Calculated properties

1. Si2Cl6* ⟶ SiCl2SiCl3* + Cl* on a 7.8 nm⁻² Cl-precovered, Si-terminated NbSi2(10-12) surface, 1.53 nm² cell: harmonic transition-state theory on RPBE//rev-vdW-DF2 (remark: the surface itself rearranges; the layer rearranges into a lower form than its reference; counts from the reactant's rearranged layer; only an estimate, as no saddle converged; may be too fast, as any rise to the separated fragments isn't counted; the reactant is unbound in this method, so this means little) 200 °C forward rate constant, log10(k/s⁻¹) -27.7, 300 °C forward rate constant, log10(k/s⁻¹) -20.9, 400 °C forward rate constant, log10(k/s⁻¹) -16.1
2. non-crystalline In–Ga–Zn oxide with [In]:[Ga]:[Zn] = 1:1:2, metal with the most spin at an O vacancy holding one H (charge 0; with one electron trapped on metals): HSE06 on r²SCAN geometries (remark: not checked against measurements; a learned potential made the glass; this method's Ga and In couplings were 30 to 70% too small in two measured radicals; the isotropic part lacks core polarization; such forms are almost never the stable ones; some sites may ionize in a larger cell; most sites have a separate and much higher structure than the next lower charge's) isotropic ⁶⁹Ga hyperfine coupling, mean over 7 sites where that is Ga 1917 MHz, min. A_iso(⁶⁹Ga) of 7 sites where that is Ga 827 MHz, highest isotropic hyperfine constant a_iso for ⁶⁹Ga of 7 sites where that is Ga 3760 MHz, scatter (1σ) of the isotropic ⁶⁹Ga hyperfine coupling over 7 sites where that is Ga 1219 MHz
3. amorphous SiO2 with 4.1 OH per nm², band of the Si-O stretch of OH bonded to Si (mixed with the motion of the slab's own bonds; one mode per cell) at the reacting site after the step O-H* + O-Hf(NEtMe)3* → (O)2Hf(NEtMe)2* + HNEtMe (earlier: Hf(NEtMe)4 binds at O-H and loses NEtMe as HNEtMe), 1.5 nm² cell: r²SCAN+rVV10 (remark: not checked against measurements; one small patch, and a learned potential made the glass; the product may have lower forms; less sure, as it couples to atoms that were held) surface-normal component of the infrared intensity per cell 11 km/mol
4. Rh (space group Fm-3m), Mg on Rh's site at the coherent twin boundary on (111): PBEsol on r²SCAN geometries (remark: not checked against measurements) segregation energy to the near-fault site favored by r2SCAN, though not by this method, with negative values indicating binding -0.074 eV
5. clean C54-TiSi2(001), C atom (bonded to H, C and 2 Co, and to Ti of the surface) of intact adsorbed dicobalt hexacarbonyl tert-butylacetylene, coverage 0.64 per nm²: r²SCAN ΔSCF on r²SCAN+rVV10 geometries (remark: its lab check passed, but had no case like this; the thin slab distorts; the surface is metastable, as it has a lower form; partly dissociated, with a bond stretched by over 18%) C 1s binding energy (referenced to the Fermi level, calibrated to one measured line) 283.51 eV
6. V2N (space group P-31m), point defect Pd_V, rich limits set by the pure elements or spontaneous vacancies, ignoring other compounds: RPBE on r²SCAN geometries (remark: not checked against measurements) solution energy of Pd under V-rich conditions, relative to bulk Pd 2.81 eV, solution energy of Pd under N-rich conditions, relative to bulk Pd 1.53 eV
7. wurtzite ZnO (space group P63mc), Cr on Zn's site, charge +1, spin 3/2, about Cs symmetry, nucleus: Cr with 4 O at 1.88 to 1.92 Å, part of the defect and with the most spin: DFT-HSE06 (remark: transition-metal guests' couplings missed their lab check; the orbital term is left out, and may be large) ⁵³Cr isotropic hyperfine parameter a 27.4 MHz, ⁵³Cr dipolar hyperfine coupling A_dip (A∥ = A_iso + 2A_dip) 4.41 MHz
8. near-interface Si dangling bond (back bonds: 2 Si, 1 O) in HfSiO4 on Si(001), 0.7 Å into the Si from interface 1, the upper (001) face of Si against HfSiO4, total charge 0, reaction: Si• + H2 → Si-H + H: DFT-HSE06 (remark: one path at one site in one model; this method missed its lab check) reaction energy ΔEr with non-interacting reactants and non-interacting products 0.99 eV
9. amorphous indium-gallium oxide (2:1 In:Ga), O atom (bonded to 3 In and 1 Ga; 3.92 Å from the defect) at interstitial H (charge -1; as a hydroxyl; nearest metals Ga at 2.5 Å, In at 2.6 Å, In at 2.7 Å, Ga at 2.8 Å and In at 3.5 Å): DFT-r2SCAN (remark: not checked against measurements; a learned potential made the glass; it may ionize in a larger cell; metals trap two of the electrons, and in HSE06 such forms are almost never as stable as charge +1; without the cell's charged background, about 0.2 eV higher per unit of positive charge; with the core hole its sign may differ) O 1s binding energy shift without final-state effects, relative to the O average in the defect-free film -0.11 eV, initial-state O 1s core-level binding energy shift relative to the same atom in the defect-free structure -0.18 eV
10. InAl7N8 (space group Cm), Pb on Al's site, an ordered alloy, on the 2a site with 4 N neighbours at a mean 1.91 Å: r²SCAN with HSE06 band edges (remark: spin-orbit coupling matters here, and is left out; the host's gap may be too narrow; this method missed its lab check) (0/+1) defect level above the top of the valence band 2.95 eV, (0/+1) defect level below the bottom of the conduction band 1.58 eV, (−1/0) defect level above the top of the valence band 3.29 eV, (−1/0) defect level below the bottom of the conduction band 1.24 eV
11. reaction [Mn(H2PO4)(H2O)5]⁺ + H2PO4⁻ ⇌ [Mn(H2PO4)2(H2O)4] + H2O in water, ligand, in any protonation state: phosphate: PBE0-D3(BJ)/SMD//B3LYP-D4 with 12 explicit outer waters (remark: the same calculation in ωB97M-V/SMD missed its lab check; the method's mean absolute error on like measurements is 3.3 log units) lg K for complex formation at 25 °C 1.2
12. reactant-complex minimum on the gas-phase potential energy surface for the silylation NiCl2 + SiH2Cl2 → Ni(SiHCl2)Cl + HCl, triplet: ωB97M-V//ωB97X-D3(BJ) (remark: not checked against measurements) relative enthalpy ΔH at 298 K (isolated reactants taken as zero) -41.3 kJ/mol
13. pristine (001) facet of monoclinic-phase HfO2, ordered monolayer of the carboxylic acid C7H5F9O2 (R-COOH → RCOO* + H*, R = 1H,1H,2H,2H-perfluorohexyl, H* on a surface anion), 1.9 molecules per nm², 1 per cell: r²SCAN+rVV10 on rev-vdW-DF2 geometries (remark: this kind of calculation missed its lab check; such changes were mostly too negative; the surface may rebuild to a lower form; includes a rearrangement of the surface) WF shift vs. uncoated substrate (flat-band vacuum-level step) -0.23 eV
14. CH2CCH(CH2)O adsorbed on the Ir(100) surface: rev-vdW-DF2 sum of net atomic Bader charges over the adsorbate -0.66 e, adsorbate-induced work function change, one adsorbate per 1.19 nm² -0.55 eV, ω_max of the adsorbate (harmonic) 3027 cm⁻¹
15. reaction Mo((CH3)3CN)2(N(CH3)2)2* → Mo((CH3)3CN)(N(CH3)2)2* + (CH3)3CN* on Si-terminated tetragonal MoSi2(112) precovered with 3.6 I per nm², 1.65 nm² cell: RPBE//rev-vdW-DF2 (remark: the surface itself rearranges) apparent activation energy relative to the gas-phase reactant 4.24 eV
16. noncentrosymmetric orthorhombic Pca2₁ polymorph of ZrO2, (101) film at -1% biaxial strain, uniform polarization reversal with the polar and spacer layers swapping roles: DFT-r2SCAN (remark: the same calculation in r2SCAN+rVV10 missed its lab check; another path to the same state is lower; real films switch at far lower fields) intrinsic Ec from the steepest slope of the path (forward) 9.2 MV/cm, intrinsic coercive field from the maximum slope of the switching path, backward 9.1 MV/cm